Calculated properties

HISS gives Ga2In3P2As3(010) (Cm) (4.1 Å slab) an electron affinity χ of 3.41 eV.
PBEsol gives Mg6Hg3SeS5Te3 (P31m) an energy of mixing ΔE_mix (reference states: HgMg2Se2Te and HgMg2S2Te, both in space group P3m1) of -1.358 meV/atom.
EAM (force field) gives Co3Mo(100) (Pmmn) (6.0 Å slab) an E_surf of 1.75 J/m².
PBEsol predicts that AlGaInP3 (Cmc21) has a v_L (polycrystal) of 5.894 km s⁻¹, a shear sound speed (polycrystalline) of 3.277 km s⁻¹ and a θ_D from elastic constants of 388.8 K.
PBEsol gives neutral Cu_Pt in Al8CuPtRh2 (C222) (48-atom cell, μ_i = μ_i(pure element)) a formation energy E_f of 1.43 eV.
HISS predicts that neutral Hf_i in Mn2ZrHf3 (P4/mmm) (calculated in a cell of 24 atoms) has a density of states within about 0.4 eV of the Fermi energy of 0.507 states/eV per atom.
LDA gives NiSbTe(001) (P213) (9.4 Å slab) (remark: doubtful: it includes the strain energy of another functional's geometry) an E_surf of 0.64 J/m².
SCAN gives Sn3Ge3Si (Cm) a density of states within about 0.4 eV of the Fermi energy of 0.061 states/eV per atom.
HSE06 predicts that Rh2Mn2ZrHfGe2 (P-4m2) has an average volume per atom of 14.5 Å³ per atom.
HSE06 gives Si substituting for O in RuO2 (Pa-3) (6.25% Si) a density of states within about 0.4 eV of the Fermi energy of 0.248 states/eV per atom.
AM05 predicts that ScTaO4 (Cmmm) has a hole eff. mass (directional harmonic avg.) of 2.023 m₀.
r²SCAN gives neutral V_Pd in GaPd2Sc2 (Immm) (30-atom cell, μ_i = μ_i(pure element)) a formation energy E_f of 2.14 eV.
PBEsol gives Pb_Bi in Bi2PdZr6 (P31m) (site fraction 1/6) a substitution energy E_sub of 0.43 eV.
LDA predicts that CdLi2SiS4(100) (I-4) (14.0 Å slab) has a theoretical band-gap energy of 2.53 eV. Experiment gives bulk CdLi2SiS4 (orthorhombic, Pmn21) a band gap of 3.76 eV.
PBEsol gives AuNb5 (P2/m) an average volume per atom of 17.3 Å³ per atom.
PBEsol predicts that a neutral Bi interstitial in Hf5Bi4 (I4/m) (27-atom cell) has a density of states within about 0.4 eV of the Fermi energy of 0.790 states/eV per atom.
PBEsol gives Sn4Pb2S3Se3(10-10) (P-3m1) (3.6 Å slab) an E_surf of 0.45 J/m².
HSE06 gives Ge_C (site 2 of 5) in MoTa2Zr2C5 (Imm2) (site fraction 1/15) a substitution energy E_sub of 2.19 eV.
LDA gives Pt5Nb2Ta2 (Immm) a density of states within about 0.4 eV of the Fermi energy of 0.916 states/eV per atom.
HSE06 predicts that Nb_V in zircon-type yttrium vanadate (site fraction 1/6) (remark: doubtful: it includes the strain energy of another functional's geometry) has a substitution energy E_sub of -0.33 eV.
PBEsol gives VAlGa2Mg2S6Se2 (Cm) (remark: doubtful: the gap is so narrow that the bands may be inverted) an electron effective mass m* of 0.65 m₀.
PBEsol predicts that Bi_Se (site 7 of 7) in a sheet of Sn4SSe7 (site fraction 1/21) (remark: doubtful) has an E_vac − E_F of 5.50 eV.
AM05 gives Ta substituting for Nb (14-fold site) in Nb6CP2 (C2/m) (1 in 18) a density of states within about 0.4 eV of the Fermi energy of 0.458 states/eV per atom.
r²SCAN predicts that Al_As (8-fold site) in NbAs2 (niobium diarsenide) (C2/m) (site fraction 1/24) has an a of 9.397 Å, a unit-cell edge length b of 3.394 Å, a c lattice constant of 7.882 Å, a doped-site bond distance d_avg, averaged over the 8 nearest neighbours of 2.880 Å and a change in average atomic volume of 0.015 %.
r²SCAN predicts that a neutral Nb-on-Mo antisite (site 1 of 5) in Nb3Mo5CN7 (Pm) (32-atom cell, from the pure elements) has a formation energy E_f of -1.46 eV.
N12 predicts that BiZrY(100) (P4/nmm) (10.8 Å slab) (remark: doubtful: it includes the strain energy of another functional's geometry) has an E_surf of 1.36 J/m².
r²SCAN predicts that the (101) surface of Mg4SnSb (P4/mmm) (7.8 Å film) has an average nearest-neighbor distance of 2.804 Å, a film thickness measured between the outermost atomic centers of 5.475 Å and a closest atom–atom distance of 2.751 Å.
PBEsol predicts that Te_Mo in cubic MoBaO3 (dopant: Te, 12.5%) (remark: doubtful: the cell's symmetry or starting geometry may have kept it from a lower structure) has a density of states within about 0.4 eV of the Fermi energy of 0.359 states/eV per atom.
r²SCAN gives NbGe(001) (P213) (7.6 Å slab) an E_vac − E_F of 4.07 eV.
OFR2 gives neutral Pt_i in 1T-platinum(IV) selenide (P-3m1) (calculated in a cell of 27 atoms) a density of states within about 0.4 eV of the Fermi energy of 0.343 states/eV per atom.
r2SCAN+rVV10 predicts that the (100) surface of Ti2Pt3Zn (C2/m) (4.1 Å film) has a density of states within about 0.2 eV of the Fermi energy of 0.614 states/eV per atom, a spin polarisation near the Fermi level of 18.19 % and a largest local magnetic moment (spin contribution) of 0.290 μ_B.
PBEsol+DMFT predicts that neutral V_Br (site 2 of 2) in MnPbNa2Br6 (R3) (calculated in a cell of 30 atoms) has a maximum long-time d-shell magnetic moment in the paramagnetic phase of 4.874 μ_B and a maximum instantaneous local moment of a d shell of 4.886 μ_B.